First-principles data

We ran DFT (PBEsol) on the fcc Cu(111) / C54 TiSi2(001) junction (listed from the bottom up, matched at 13:4 surface cells, strained by up to 2.4%, each crystal's close-packed rows turned from the last one's by 15°, with a the shortest axis and c the longest) (remark: the same calculation in r2SCAN missed its lab check; an idealized interface) and found that its adhesion work of TiSi2 atop Cu is 2.77 J/m2.
We ran transition-state theory on ωB97M-V//r2SCAN+rVV10 on HfCl4 adsorbed on SiO2 (amorphous, Si-CH3 surface density 4.1/nm²) (1.45 nm² cell) (remark: not checked against measurements; one patch of a glass that a learned potential made; the slab may have a lower form) and found that its Arrhenius activation energy of molecular desorption at 250 °C is 0.97 eV, its common logarithm of k_des in s⁻¹ for the molecularly adsorbed species leaving intact at 150 °C is 5.2, its common logarithm of k_des in s⁻¹ for the molecularly adsorbed species leaving intact at 250 °C is 7.4, its common logarithm of k_des in s⁻¹ for the molecularly adsorbed species leaving intact at 350 °C is 8.9 and its common logarithm of k_des in s⁻¹ for the molecularly adsorbed species leaving intact at 450 °C is 10.0.
When an M-phase (P21/c) HfO2 (001) film with 6 layers of metal ions and vacuum on both sides (with 4 H2O taken up on each face per 26 Å² cell) is calculated with r2SCAN+rVV10 (remark: not checked against measurements), the (d_1,2 − d_bulk)/d_bulk for cation planes numbered from the surface (mean over both sides of the slab) is 0.8 %, the (d_2,3 − d_bulk)/d_bulk for cation planes numbered from the surface (mean over both sides of the slab) is 0.0 % and the (d_3,4 − d_bulk)/d_bulk for cation planes numbered from the surface (mean over both sides of the slab) is 0.1 %.
We ran DLPNO-CCSD(T)/CBS//B3LYP-D4 plus ωB97M-V/SMD solvation on aqueous F⁻ attack on cluster-modeled low-k organosilicate (Si(CH3)3-OH) with Si-O bond rupture (3 further explicit waters, etchant at 1 mol/L, associative path) (remark: this method missed its lab check) and found that its complexation free energy at 25 °C (reactant complex minus separated reactants) is 29.1 kJ/mol, its first transition-state free energy referenced to the reactants at infinite separation (silicon–fluorine bond formation, 25 °C) is 89.5 kJ/mol, its ΔG of the adduct intermediate with respect to the separate reactants at 25 °C is 70.4 kJ/mol, its relative free energy of TS2 at 25 °C (Si-O cleavage, separated reactants taken as zero) is 101.3 kJ/mol and its Gibbs free energy of the product complex relative to the separated reactants at 25 °C is 74.5 kJ/mol.
When polar orthorhombic (Pca21) ZrO2 with In on 6.25% of the cation sites and Ta on 6.25% of the cation sites (stress-free, one quasi-random Zr28In2Ta2O64 cell, uniform polarization reversal with the polar and spacer layers swapping roles) is calculated with r2SCAN+rVV10 (remark: another path to the same state is lower), the transition-state cell volume normalized per cation site is 36.15 Å3 and the calculated band gap (at the transition state) is 4.66 eV.
We ran r2SCAN+rVV10//rev-vdW-DF2 on the step in which adsorbed CCHCHC(CH)CHC and adsorbed O react to give adsorbed CCHCHC(C)CHC and adsorbed OH on Ru(0001) (remark: not checked against measurements) and found that its energy of reaction with all species adsorbed separately is 0.54 eV.
When the reaction Mo((CH3)3CN)2(CH3NCH2)(N(CH3)2)* → Mo((CH3)3CN)2(N(CH3)2)* + CH3NCH2* on Mo(321) is calculated with optB88-vdW//rev-vdW-DF2 (remark: the same calculation in rev-vdW-DF2 missed its lab check), the activation barrier relative to the adsorbed reactant is 0.49 eV.
When the reaction B-O + NH3 → B-NH2 + H-O of one molecule with one B-O bond in borosilicate glass with an atomic ratio B:Si = 4:15 (modeled as Si30B8O72) (at one 1.36 Å bond picked as typical, with the attacked B bonded to 3 O, and the leaving O to 1 B and 1 Si at an angle of 143° to the bond) is calculated with transition-state theory on r2SCAN+rVV10 (remark: not checked against measurements; the glass is a bond-switching model; no tunnelling or back reaction), the log₁₀(k0/s⁻¹) at 25 °C, with the zero-point term absorbed into the prefactor k0 is 15.3, the decadic logarithm of the rate coefficient in s⁻¹ for a molecule in the site neighbouring the bond at 400 °C is 2.3, the reaction rate per bond at 400 °C in equilibrium with a gas reservoir at 1 bar (log10 of the value in s⁻¹) is -0.6, the log₁₀(k0/s⁻¹) at 400 °C, with the zero-point term absorbed into the prefactor k0 is 14.0, the decadic logarithm of the rate coefficient in s⁻¹ for a molecule in the site neighbouring the bond at 900 °C is 6.9 and the reaction rate per bond at 900 °C in equilibrium with a gas reservoir at 1 bar (log10 of the value in s⁻¹) is 1.8.
When Mg at the Σ5 (210)[001] symmetric tilt grain boundary in fcc Rh (substituting for Rh, 3.1 solute atoms per nm²) is calculated with r2SCAN meta-GGA, the nearest-neighbor Mg-Rh distance (shortest) is 2.82 Å, the net Bader charge of the Mg solute atom is 1.61 e and the normal expansion relative to the clean grain boundary is 0.08 Å.
When interstitial H near the interface of pseudomorphic Si0.5Ge0.5 on Si(001) (1.4 Å into the Si0.5Ge0.5 from interface 1, bonded to 1 Ge + 1 Si at charge +1, bonded to 1 Si at charge -1) is calculated with TASK (remark: one site in one model; its depth differs with its charge; the same calculation in HSE06 missed its lab check), the Fermi level position above the Si0.5Ge0.5 VBM where the stable charge state changes between +1 and -1 is 0.11 eV.
We ran r2SCAN with HSE06 band edges on the point defect Be_{Si} in α-silicon nitride (on the 6c site with 4 N neighbours at a mean 1.73 Å) (remark: a further charge may be stable) and found that its highest stable defect charge state is 0.00 e and its lowest stable charge state q is -2 e.
We ran LDA + Kubo-Greenwood on PBEsol geometries on randomly placed interstitial N atoms in Al3Sc (Pm-3m) (5.8 per 100 lattice sites, atoms at rest, averaged over directions) (remark: not checked against measurements) and found that its residual (zero-temperature) resistivity is 73.5 uOhm cm and its specific residual resistivity of the defects ρ0/c is 13 μΩ cm per % of sites.